DFT results

- non-crystalline InGaZnO4, O atom (bonded to 2 In, 1 Ga and 1 Zn; 3.08 Å from the defect) at an O vacancy holding two H (charge +2; as one H on metal and a hydroxyl; the missing O was bonded to 2 Ga and 1 Zn; nearest metals Ga at 1.8 Å, Ga at 1.9 Å, Zn at 2.5 Å, Zn at 3.9 Å and Ga at 3.9 Å): HSE06 on r2SCAN geometries (remark: such values missed their lab check; a learned potential made the glass) ¹⁷O C_Q 2.81 MHz
- amorphous SiO2 surface bearing 4.1 OH groups per nm², reaction O-H* + Ge2H6 → O-GeH2(GeH3)* + H2, surface cell area 1.45 nm²: HSE06-D3(BJ)//r2SCAN+rVV10 (remark: r2SCAN+rVV10 missed its lab check on barriers; one patch of a glass that a learned potential made; the slab has a lower form) barrier height measured from the adsorbed state 1.90 eV, E_TS relative to the separated reactants 1.19 eV
- gas-phase dissociative ionization e⁻ + BMe2(OEt) → BMe(OEt) + CH3⁺ + 2 e⁻: r2SCAN-D4//ωB97X-D3(BJ) (remark: not checked against measurements) thermochemical threshold at 0 K 14.18 eV
- hydroxylated m-HfO2(-111) with 2.3 terminal and 2.3 bridging OH groups per nm², band of the antisymmetric deformation of CH3 bonded to Si (6 modes per cell) at the reacting site after the step O-H* + SiMe3Cl → O-SiMe3* + HCl, 1.3 nm² surface cell: r2SCAN+rVV10 (remark: such values missed their lab check in r2SCAN+rVV10; the product may have lower forms) intensity-weighted band centre (harmonic) 1457 cm⁻¹, harmonic frequency with H replaced by D 1051 cm⁻¹
- isolated system of one neutral xenon atom and one neutral lead atom, lowest-energy electronic solution found, vs. two non-interacting atoms: scalar-relativistic Hartree-Fock (remark: not checked against measurements) interatomic potential at 0.4 Å 9349.3 eV, interatomic potential at 0.45 Å 6586.5 eV, interatomic potential at 0.5 Å 4805.0 eV, interatomic potential at 0.6 Å 2714.7 eV, interatomic potential at 0.7 Å 1593.4 eV, interatomic potential at 0.8 Å 985.4 eV
- acac* + N2H4* → Hacac* + NH2NH* on Mo(110), Hacac: acetylacetone (enol), acac: acetylacetonate: harmonic transition-state theory on r2SCAN+rVV10//rev-vdW-DF2 (remark: the same calculation in rev-vdW-DF2 missed its lab check on barriers; a lower minimum lies just before the saddle) log10(k_f/s⁻¹) at 200 °C, per site at unit coverages 4.1, log10(k_f/s⁻¹) at 300 °C, per site at unit coverages 5.5, log10(k_f/s⁻¹) at 400 °C, per site at unit coverages 6.5
- Ru (ruthenium) in No. 194, aluminum diffusing by the vacancy mechanism, substituting for Ru, as a complex with a vacant Ru site: optB86b-vdW on r2SCAN geometries (remark: not checked against measurements) 3D migration barrier 2.07 eV, highest transition-state energy among the impurity hops, referenced to the ground-state impurity–vacancy complex 0.82 eV, solute–vacancy binding enthalpy at 0 K (positive when the pair is bound) 0.25 eV
- W (tungsten) in No. 229, chromium substitutional (CrW): r2SCAN (remark: the same calculation in PBEsol missed its lab check) relaxation volume ΔV_rel -3.8 Å3, dE_f/dε for biaxial strain in the (110) plane, tension positive 90 meV/%, ∂E_form/∂ε for [100] uniaxial loading with free lateral relaxation, tensile strain positive 35 meV/%
- gas-phase dissociation SiMe3(NHMe)⁺ → SiMe2(NHMe) + CH3⁺: ωB97M-V//ωB97X-D3(BJ) (remark: not checked against measurements) dissociation energy at 0 K 5.67 eV
- 4H-silicon carbide, iron on the silicon site (FeSi), 4H, hexagonal Si site, charge state +1, 1 unpaired electron: r2SCAN Fe–C interatomic distance (4 closest C neighbours) 1.89 Å, force constant k of the Fe–C stretch (4 nearest C atoms) 9.3 eV/Å²
- Au adatom defect on a suspended 1T-SnS2 monolayer: HSE06 (remark: the defect holds the carrier little better than the perfect sheet does; such values missed their lab check) trap level E_t − E_v (+2/+1) -0.62 eV, trap depth E_c − E_t (+2/+1) 3.14 eV, vacuum-referenced (+2/+1) charge transition level -8.06 eV
- splitting of surface-bound SiCl2OC(CH3)(CHC(CH3)(O)) into surface-bound acac and SiCl2 fragments on the RhSi(011) slab terminated by silicon (structure type MnP, cell edges b < a < c), acac: acetylacetonate: RPBE//rev-vdW-DF2 (remark: the saddle has no imaginary mode on a rigid slab) activation barrier relative to the adsorbed reactant 0.67 eV
- H-covered Si(111) with one adatom bound to each topmost Si, etch step (*Si)GeH2(OH) → *SiH + GeH(OH)(g) (GeH(OH) leaving), cell area 1.15 nm²: HSE06-D3(BJ)//r2SCAN+rVV10 (remark: not checked against measurements) reaction energy (to the adsorbed products, before desorption) 1.11 eV
- H2S on GaN(0001) with Cl:top-Ga = 3:4, undissociated, 0.95 molecules/nm²: HSE06-D3//r2SCAN+rVV10 (remark: not checked against measurements; the slab has an unscreened polarization field; a bond of the surface opens) adsorption energy, negative when adsorption is favourable -0.61 eV
- HfCp(NMe2)3 adsorbed on amorphous Si2N2O with 1.7 NH2, 3.4 OH and 3.4 NH per nm², undissociated, 0.85 molecules/nm²: rev-vdW-DF2//r2SCAN+rVV10 (remark: not checked against measurements; one small patch, and a learned potential made the glass; the surface is metastable, as it has a lower form) adsorption energy, negative when adsorption is favourable -0.86 eV